LuNbO4 [P2/c, No. 13] / DFT (PBEsol) / mean atomic volume 11.7 Å^3/atom